DFT-LDA gives tetragonal (P42/nmc) Hf0.5Zr0.5O2 with Gd on 6.25% of the cation sites and compensating vacancies on 1.56% of the O sites (clamped to the polar phase's (111) plane at 0% biaxial strain, in its own lowest orientation, one quasi-random Hf15Zr15Gd2O63 cell) (remark: not checked against measurements; the tetragonal cell is distorted, and is tetragonal only on average) a shortest cell edge in the pseudocubic setting of 5.056 Å, a middle pseudocubic lattice parameter of 5.076 Å and a longest pseudocubic lattice constant of 5.099 Å.
PBEsol ΔSCF on r2SCAN+rVV10 geometries predicts that a C atom (in C4H8O; bonded to 2 H and 2 C; one of 2 alike) of reacted butanal (turned into C5H11O (with CH3 from the slab, on Si)) on α-cristobalite SiO2(101) slab terminated by 2.4 Me3SiO and 2.4 OH groups per nm² of surface (coverage 0.61 × 10¹⁴ cm⁻²) (remark: its lab check passed, but had no case like this; one of several forms of this termination; other products may be lower) has a C 1s binding energy (referenced to the vacuum level of the adsorbate-free surface, calibrated to one measured line) of 289.69 eV.
r2SCAN meta-GGA gives interstitial H in amorphous In-Ga oxide (In:Ga = 2:1) (180-atom sample no. 3, Fermi level at the conduction band minimum, against ½H2) (remark: a learned potential made the glass; the activation energy is too high, to judge by measurements) a formation plus migration energy for long-range diffusion, from the lowest-energy site, charge state +1 of -0.02 eV.
HSE06 hybrid DFT gives Al adsorbed on free-standing monolayer 1T-ZrSe2 (remark: depends on the cell's size; not checked against measurements) a ΔH_f(q = 0) vs fcc Al of 1.09 eV.
LAK on r2SCAN geometries predicts that an O atom (bonded to 1 Ga and 2 Zn; 3.06 Å from the defect) at an O vacancy (charge +2; the missing O was bonded to 1 Ga and 3 Zn; nearest metals Zn at 1.8 Å, Ga at 2.0 Å, Zn at 2.8 Å, Zn at 2.8 Å and In at 3.5 Å) in amorphous InGaZnO4 with a low mass density of 5.24 g cm⁻³ (remark: such values missed their lab check; a learned potential made the glass; includes a lasting rearrangement of the glass) has a ¹⁷O QCC (C_Q) of 4.52 MHz.
ωB97M-V//ωB97X-D3(BJ) predicts that F atom loss from gaseous WF5Cl to form WF4Cl (remark: not checked against measurements) has a D_0 of 4.53 eV.
transition-state theory on optB88-vdW//r2SCAN+rVV10 gives tricarbonyl(trimethylenemethane)ruthenium adsorbed on a full inhibitor layer of butanethiol (bound by BuSH → C4H9S* + ½ H2; 6.1 per nm²), less one molecule per cell, on bare Cu(111) surface (supercell area of 1.48 nm²) (remark: not checked against measurements; with estimated vibrations) a 150 °C rate constant for desorption as the intact molecule, as log10(k/s⁻¹) of 9.8, a 250 °C rate constant for desorption as the intact molecule, as log10(k/s⁻¹) of 11.3 and a 350 °C rate constant for desorption as the intact molecule, as log10(k/s⁻¹) of 12.3.
DD-r2SCAN predicts that Ag at an interstitial site in wurtzite GaN (total magnetic moment 1 μB for q = +2 and 0 μB for q = +1) (remark: such values missed their lab check) has an E_em^vert (e⁻ capture, initial q = +2) of 2.65 eV, a vertical photoionisation energy for electron release from charge state +1 of 3.68 eV and a vertical valence-band-to-defect transition energy, initial charge +2 of 1.04 eV.
r2SCAN+rVV10//rev-vdW-DF2 predicts that RuH* dissociation to Ru* and H* on the Ru(0001) surface (remark: the same calculation in rev-vdW-DF2 missed its lab check) has an energy barrier for the surface reaction from the adsorbed initial state of 0.16 eV.
r2SCAN+rVV10 predicts that a neutral Si atom on P's site in clean (2×4)-reconstructed (001) surface of InP with mixed dimers (surface supercell of 2.77 nm²) (remark: this method missed its lab check; a carrier lies partly on the slab's underside) has a segregation energy from the seventh atomic layer to the top atomic layer (negative if favourable) of -0.40 eV, a segregation energy from the seventh atomic layer to the third atomic layer (negative if favourable) of -0.38 eV and a segregation energy from the seventh atomic layer to the fifth atomic layer (negative if favourable) of -0.13 eV.
r2SCAN+rVV10 predicts that the reaction HfCl4 → HfCl3* + Cl* at a full inhibitor layer of butanethiol (bound by BuSH → C4H9S* + H*; 4.4 per nm²), less one molecule per cell, on clean NiSi(010) (Pnma setting, b the shortest axis) (supercell area of 1.13 nm²) (remark: other bonds change too; the reference layer relaxed to a lower form; the slab has a lower form) has a Bader atomic charge of the Hf atom taking part in the reaction, at the transition state of 2.28 e and a Bader atomic charge of the Cl atom taking part in the reaction, at the transition state of -0.61 e.
r2SCAN+rVV10 predicts that the band of the Hf-O stretch of O bonded to C and Hf (mixed with the motion of the slab's own bonds; one mode per cell) at the reacting site after the step O-H* + Hf(OMe)4 → O-Hf(OMe)3* + MeOH on hydroxylated α-Al2O3(0001) surface with 15.3 bridging OH groups per nm² (simulation cell of 1.4 nm²) (remark: such values missed their lab check in r2SCAN+rVV10; the product may have lower forms; less sure, as it couples to atoms that were held) has a harmonic vibrational frequency of 451 1/cm and a harmonic frequency with H replaced by D of 438 1/cm.
PBE0-D3(BJ)//ωB97X-D3(BJ) gives the electron-induced heterolysis GeCl2(OH)2 → GeCl2(OH)⁺ + OH⁻ in the gas phase (remark: not checked against measurements) a thermodynamic threshold energy at 0 K of 10.78 eV.
r2SCAN+rVV10 gives the etch step (*Si)SiF3 + F2(g) → *SiF + SiF4(g) (F2 breaking the last Si-Si back bond; once the site has reacted with 2 F2) on F-terminated Si(100)-(2×1), one F per dimer atom (cell area 1.18 nm²) (remark: not checked against measurements) an E_rxn, isolated reactants to isolated products of -7.78 eV.
r2SCAN ΔSCF on r2SCAN+rVV10 geometries gives a Si atom (in SiH; bonded to H, and to 3 Ir of the surface) of reacted SiH3 (split into SiH (on Ir) and 2 × H (on Ir)) on bare Ir(111) (coverage 0.98 per nm²) (remark: not checked against measurements; other products may be lower) a ΔE_B(Si 2p3/2) relative to Si bound to 4 H in SiH4(g), with the adsorbate-free work function φ added to the Fermi-referenced E_B of -1.76 eV, an initial-state Si 2p3/2 CLS vs Si bonded to 4 H in SiH4(g), after adding Φ of the adsorbate-free surface of 2.03 eV and a Si 2p3/2 binding-energy shift due to final-state effects, relative to silicon bonded to 4 hydrogen atoms in gaseous SiH4, after adding the work function of the surface without adsorbates of -3.79 eV.
PW6B95-D3(BJ)//ωB97X-D3(BJ) gives the exchange reaction TaBr5(g) + Al(CH3)2Cl(g) → TaBr4Cl(g) + Al(CH3)2Br(g) (remark: not checked against measurements) an enthalpy of reaction at 298 K of -0.3 kJ mol⁻¹.